DFT results

r2SCAN + SOC predicts that C₂N₄NaY [Pbcn] has a r²SCAN bandgap including SOC of 4.22 eV.
DFT-r2SCAN gives PSc₂Zn [Amm2] a zz component of the Zn electric-field-gradient tensor in its principal axis system of 3.64 ×10²¹ V/m², a quadrupole asymmetry parameter for zinc of 0.32, a Zn NQCC (absolute value) of 10.7 MHz, a highest nuclear quadrupole resonance frequency of zinc of 3.16 MHz, a zz component of the P electric-field-gradient tensor in its principal axis system of -2.07 ×10²¹ V/m² and a quadrupole asymmetry parameter for phosphorus of 0.65.
r2SCAN+rVV10 gives Ba₄NaOP₃ [I4/mcm] a m_e* of 0.60 mₑ.
r2SCAN+rVV10 gives MnS₄Sb₂ [C2/m] an occupied S 3p band centre relative to the VBM of -3.31 eV.
DFT-r2SCAN predicts that O₉W₂Y₂ [Pbcn] has an E_coh with spin-orbit coupling of 6.72 eV atom⁻¹.
DFT-r2SCAN gives Ag₄Ca₃Mg₂ [C2/m] an E_f of -0.24 eV atom⁻¹.
DFT-r2SCAN predicts that CrSb₂Ti₄ [I4/mcm] has a zz component of the Ti electric-field-gradient tensor in its principal axis system of 1.59 ×10²¹ V/m², a quadrupole asymmetry parameter for titanium of 0.16, a Ti NQCC (absolute value) of 9.51 MHz, a highest nuclear quadrupole resonance frequency of titanium of 2.03 MHz, a zz component of the Cr electric-field-gradient tensor in its principal axis system of -1.89 ×10²¹ V/m² and a quadrupole asymmetry parameter for chromium of 0.00.
DFT-r2SCAN predicts that potassium triniobate (KNb₃O₈) [Cmcm] has a C44 of 8.7 GPa, a C55 of 43.7 GPa and a C66 of 16.8 GPa.
DFT-r2SCAN gives AuFePd₄ [Pmmm] (remark: metallic, and in good metals electrons carry most of the heat) a Pugh's ductility index (B/G) of 4.26, a speed of sound (longitudinal) of 4.32 km s⁻¹, a speed of sound (transverse waves) of 1.82 km s⁻¹, an average acoustic velocity of 2.06 km s⁻¹, a θ_D of 249 K and a minimum lattice thermal conductivity of 0.73 W m-1 K-1.
DFT-r2SCAN gives CuGe₂SrZn [I4̄m2] a real dielectric function ε_1(633 nm) of 4.2 and an imaginary dielectric function ε_2(633 nm) of 15.
r2SCAN+U predicts that LiMnCrO4 [Imma] has a valence-band separation E_v1 − E_v2 within the VBM spin channel of 0.00 eV.
r2SCAN+rVV10 gives BaCu₂InSe₄ [I4̄2m] a Cu NQCC (absolute value) of 10.4 MHz, a highest nuclear quadrupole resonance frequency of copper of 5.18 MHz, a zz component of the In electric-field-gradient tensor in its principal axis system of -3.56 ×10²¹ V/m², a quadrupole asymmetry parameter for indium of 0.00, an In NQCC (absolute value) of 66.4 MHz and a highest nuclear quadrupole resonance frequency of indium of 11.1 MHz.
r2SCAN+rVV10 gives NaBiSnS3 [P21/m] an effective electron mass in the b direction of 0.24 mₑ, an electron effective mass m_e* at 13° from the (001) normal of 0.33 mₑ and an electron effective mass in a direction tilted 13 degrees from the a axis of 2.1 mₑ.
DFT-r2SCAN predicts that Ag₃Au₄Sn [I4/mmm] has a maximum ρλ over the transport axes of 19.4 ×10⁻¹⁶ Ω m².
DFT-r2SCAN gives Sr4Al6O12Te [I-43m] an average net Bader charge per Sr atom of 1.63 e, an average net Bader charge per Al atom of 2.57 e, an average net Bader charge per O atom of -1.70 e and an average net Bader charge per Te atom of -1.50 e.
DFT-r2SCAN gives Ge₂Pd₅Y [Immm] a B_0 of 144 GPa.